Computed values

crystal  symmetry  functional  calculated E$_{gap}$ [eV]
LaFe3(BO3)4  R32  DFT-HSE06  3.69
Cl$_{4}$SrZn  I4$_{1}$/a, #88  GW (G0W0@r2SCAN)  7.55
YCrOSe2  C2/m  DFT-HSE06  0.37
CoF$_{8}$Sb$_{2}$  C2/m, #12  DFT-HSE06  4.56
Fe$_{3}$Pt$_{4}$Ti$_{2}$  C2/m, #12  DFT-r2SCAN  0.00
BKSe$_{3}$  Cc, #9  DFT-HSE06  2.33
HgTe$_{2}$Zn  P$\bar{4}$m2, #115  DFT-HSE06  0.97
HfO$_{4}$Sr$_{2}$  P4$_{2}$/ncm, #138  DFT-HSE06  5.42
RbCuCl3  Pbcn  DFT-HSE06  2.76
Al$_{2}$InP$_{3}$  Cc, #9  DFT-HSE06  2.32
BaO$_{8}$V$_{3}$  P2$_{1}$/m, #11  DFT-HSE06  3.05
LaRh$_{2}$Sb$_{2}$Ta  Pmn2$_{1}$, #31  DFT-HSE06  0.91